Simulation summary

Within transition-state theory on rev-vdW-DF2//r2SCAN+rVV10, the reaction O-AlH2(NEtMe2)* + NH3 → O-AlH(NH2)(NEtMe2)* + H2 (co-reactant's ligand exchange; following O-H* + AlH3(NEtMe2) → O-AlH2(NEtMe2)* + H2; the grafted Al is bonded to one O of the surface) on hydroxylated α-cristobalite SiO2(101) (single silanols, 4.9 OH/nm²) (1.63 nm² surface cell) (remark: r2SCAN+rVV10 missed its lab check on barriers; a lower path may exist) is found to have a log10 of the first-order rate constant in s⁻¹ for barrier crossing from the adsorbed state at 300 °C of 7.2 and a log10 of the first-order rate constant in s⁻¹ for barrier crossing from the adsorbed state at 400 °C of 7.9.